## orthorhombic TiSn$_3$O$_8$ (Immm, orthorhombic), O self-interstitial
r2SCAN with HSE06 band edges results
remark: further charges may be stable
zero phonon line (hole capture at charge -2): 2.29 eV
relaxation energy (hole capture at charge -2): 1.44 eV
mean phonon energy (hole capture at charge -2): 41 meV
lower bound on the Huang Rhys factor (hole capture at charge -2): 35.1
classical barrier to nonradiative capture (hole capture at charge -2): 0.13 eV
emission peak if radiative (hole capture at charge -2): 0.85 eV

## trigonal BaSb$_2$O$_6$ (P-31m, trigonal), Si-on-Sb substitution
r2SCAN with HSE06 band edges results
remark: further charges may be stable
zero phonon line (electron capture at charge 0): 2.56 eV
relaxation energy (electron capture at charge 0): 1.65 eV
mean phonon energy (electron capture at charge 0): 71 meV
lower bound on the Huang Rhys factor (electron capture at charge 0): 23.2
classical barrier to nonradiative capture (electron capture at charge 0): 0.12 eV
emission peak if radiative (electron capture at charge 0): 0.90 eV

## hexagonal BaGeTeO$_6$ (P-6c2, hexagonal), Te self-interstitial
r2SCAN with HSE06 band edges results
zero phonon line (hole capture at charge +1): 2.92 eV
relaxation energy (hole capture at charge +1): 1.82 eV
mean phonon energy (hole capture at charge +1): 32 meV
classical barrier to nonradiative capture (hole capture at charge +1): 0.17 eV
emission peak if radiative (hole capture at charge +1): 1.10 eV
emission width at 300 K (hole capture at charge +1): 0.77 eV

## monoclinic SrGaTaO$_5$ (C2/c, monoclinic), N-on-O substitution, site 8f at 0.1 0.2 0.6
r2SCAN with HSE06 band edges results
zero phonon line (electron capture at charge 0): 3.23 eV
relaxation energy (electron capture at charge 0): 1.39 eV
mean phonon energy (electron capture at charge 0): 55 meV
lower bound on the Huang Rhys factor (electron capture at charge 0): 25.6
classical barrier to nonradiative capture (electron capture at charge 0): 0.61 eV
emission peak if radiative (electron capture at charge 0): 1.84 eV